## La2CuZnSi2 in P-6m2, neutral La vacancy, 24-atom cell, from the pure elements
r2SCAN+SOC results
E_form: 4.09 eV

## Ag2Cr2SnS6 in C2/m
MACE-MPA-0 (machine-learned potential) results
atomic volume: 22.7 Å³/atom